First-principles data

| formula | space group | case | theory | result |
|---|---|---|---|---|
| Ba$_{2}$NbSi$_{2}$ (110) | Ibam | - | r2SCAN+rVV10 | vacuum work function 1.73 eV |
| chromium germanium carbide (Cr$_{2}$GeC) | R$\bar{3}$m | neutral vacancy on the Ge sublattice (V$_\text{Ge}$), Ge-rich | r2SCAN | defect formation energy 1.18 eV |
| tetracalcium aluminoferrite (Ca$_{2}$FeAlO$_{5}$) | Pmc2$_{1}$ | (010) slab, on: anion | r2SCAN+U | energy of adsorption E$_{ad}$ of H bound to an anion -1.37 eV |
| lanthanum tantalum oxynitride (LaTaON$_{2}$) | Pna2$_{1}$ | - | r2SCAN | modulus of rigidity (G) 111 GPa; E-modulus 280 GPa |